## reaction CoCp(CO)2(g) + 1/6 (CH3)2NNH2(g) → Co(s) + CpH(g) + 1/3 HCN(g) + 2 CO(g)
RPBE//rev-vdW-DF2 results
remark: this method missed its lab check, putting depositions too far uphill
electronic reaction energy: 1.90 eV
reaction free energy with each gas at 1 bar (200 °C): 0.18 eV
reaction free energy with each gas at 1 bar (300 °C): -0.15 eV
reaction free energy with each gas at 1 bar (400 °C): -0.46 eV

## C (Fd-3m), B on C's site next to Si on C's site, charge 0, spin 1/2, about C3v symmetry
HSE06 hybrid DFT results
net spin on all the B atoms: 0.31 electrons
net spin on all the C atoms: 0.50 electrons
net spin on all the Si atoms: 0.19 electrons

## bare Rh(111), band of the antisymmetric C-H stretch of CH3 bonded to two Rh (one mode per cell) at the reacting site after the step AlMe3 → AlMe2* + Me*, 1.0 nm² cell
r2SCAN+rVV10 results
remark: such values missed their lab check in r2SCAN+rVV10; the product may have lower forms
harmonic wavenumber: 3059 cm-1
anharmonic wavenumber (Morse estimate): 2923 cm-1
harmonic wavenumber with D in place of H: 2267 cm-1

## hydroxylated anatase TiO2(001) slab with 4.7 terminally bound OH per nm² of surface, N atom (in C8H25N4Ti; bonded to 2 C and Ti; accepting an H bond from O; one of 3 alike) of reacted Ti(NMe2)4 (turned into C8H25N4Ti (with H from the slab, on O)), coverage 0.78 per nm²
r2SCAN+rVV10 results
remark: the real surface's full reconstruction is left out; other products may be lower
bond length N-C: 1.46 Å
bond length N-Ti: 1.99 Å
hydrogen-bond length from H to its acceptor (accepted from O): 1.69 Å
height above the adsorbate-free surface's top heavy atom: 2.1 Å

## α-quartz SiO2(10-10) with 7.6 vicinal silanols per nm², etch step (*O)Si(OH)3 + H2O(g) → *OH + Si(OH)4(g) (H2O breaking the last Si-O back bond; once the site has reacted with 2 H2O), 1.31 nm² cell
HSE06-D3(BJ)//r2SCAN+rVV10 results
remark: r2SCAN+rVV10 missed its lab check on barriers
activation barrier (from the adsorbed state): 1.55 eV
transition-state energy (relative to the separated reactants): 0.79 eV
reverse barrier (from the adsorbed products): 0.99 eV
overall barrier (largest rise from any state to a later one, desorption included): 1.59 eV

## reaction Mo((CH3)3CN)2(N(CH3)2)2* → Mo(CH3C(CH2)(CH3)N)((CH3)3CN)(N(CH3)2)2* + H* on Si-terminated tetragonal MoSi2(112) precovered with 4.8 Cl per nm², 1.65 nm² cell
harmonic transition-state theory on rev-vdW-DF2 results
remark: this method missed its lab check on clean surfaces' barriers; the surface itself rearranges; the layer rearranges into a higher form than its reference, and a lower one may exist; may be too fast, as any rise to the separated fragments isn't counted
log10 of the forward rate constant in s⁻¹ (200 °C): -6.9
log10 of the forward rate constant in s⁻¹ (300 °C): -3.4
log10 of the forward rate constant in s⁻¹ (400 °C): -1.0
log10 of the reaction probability per collision from the gas (300 °C, if the layer doesn't block it): -14.7

## decomposition HCOOH* → HCO* + OH* at 1.2 (EtCp) nm⁻² precoverage on Ir(111), 1.61 nm² cell
RPBE//rev-vdW-DF2 results
remark: the reactant is unbound in this method, so this means little
activation barrier from the adsorbed reactant: 0.53 eV

## polar orthorhombic (Pca21) Hf0.5Zr0.5O2 with Ca on 6.25% of the cation sites and compensating vacancies on 3.12% of the O sites, (111) film at 0% biaxial strain, one quasi-random Hf15Zr15Ca2O62 cell, lowest unconstrained path found for polarization reversal in 32 formula units
DFT (PBEsol) results
remark: not checked against measurements
switching barrier: 29.7 meV per formula unit

## Sb atom inserted into amorphous Ti38B25N37, relaxed from the largest voids, mean over sites
r2SCAN meta-GGA results
remark: not checked against measurements; a learned potential made the glass
solution energy (against bulk Sb): 2.34 eV

## GaSb (F-43m, No. 216), Ga recoil, bonded to 4 Sb, 144-atom cell at 0 K, kicked along [-1 -0.72 0.65], 11° from pointing at a bonded neighbour, on a line that passes 0.5 Å from the Sb atom 2.6 Å ahead, one trajectory after a recoil of 15.7 eV
RPBE on r2SCAN geometries results
remark: not checked against measurements
energy stored in the relaxed damage: 4.85 eV

## a-InGaZnO (In:Ga:Zn = 1:2:1), O atom (bonded to 1 Ga and 3 Zn; 3.98 Å from the defect) at interstitial H (charge +1; as a hydroxyl; nearest metals Zn at 2.2 Å, Zn at 2.6 Å, Ga at 2.7 Å, Ga at 2.8 Å and In at 2.9 Å)
r2SCAN meta-GGA results
remark: such values missed their lab check; a learned potential made the glass
quadrupole coupling C_Q of ¹⁷O: -3.17 MHz
field-gradient asymmetry η: 0.43

## interstitial H near the Al2O3/In0.5Ga0.5As(110) interface, 0.2 Å into the amorphous Al2O3 from interface 2, the lower (110) face of In0.5Ga0.5As against Al2O3, bonded to 1 As at charge +1, bonded to 1 Al + 1 Ga at charge -1
HSE06 hybrid DFT results
remark: one site in one model; one charge is only metastable; includes a wider rearrangement of the stack; this method missed its lab check; includes rebonding
mass-weighted displacement ΔQ between the charge states (+1/-1): 21.0 amu^½ Å

## gaseous isobutane, C atom (bonded to 3 H and C; one of 3 alike), isolated molecule
all-electron r2SCAN ΔSCF on r2SCAN+rVV10 geometries results
core-level C 1s binding-energy shift (relative to C bonded to 4 H in gaseous CH4): -0.46 eV

## CuCl(110) surface, ligand transfer Cl* + Sn(acac)2 → acac* + SnCl(acac), which hands acac to a top Cu atom (originally bonded to 3 Cl), 1.60 nm² cell
r2SCAN+rVV10 results
remark: this method missed its lab check on barriers; a higher saddle may lie on the way; a lower path may exist; the saddle may be that of another motion; the whole slab distorted, so it may not be the real surface
activation barrier (from the adsorbed state): 1.58 eV
transition-state energy (relative to the separated reactants): 0.17 eV
reverse barrier (from the adsorbed products): 0.77 eV

## rutile TiO2 supercell (16 formula units) with 2 Sc and 1 W substituting for Ti atoms, lowest arrangement found, stress-free, space group Cm
r2SCAN+rVV10 results
remark: not checked against measurements; the rutile cell can't hold a distortion that may lower it
mean bond length of Ti: 1.954 Å
shortest bond of Ti: 1.812 Å
effective coordination number of Ti: 5.9
largest displacement of Ti from its ideal site: 0.12 Å
mean bond length of W: 1.911 Å
shortest bond of W: 1.896 Å

## a free-standing (001) film of 6 cation layers cut from monoclinic (P21/c) HfO2, 2×1 cell, bare, doped with 1 N for O and 1 F for O per 53 Å² cell, dopants in the outermost cation layer
r2SCAN+rVV10 results
remark: this method missed its lab check
segregation energy from the film's middle (negative if favorable): -0.921 eV per N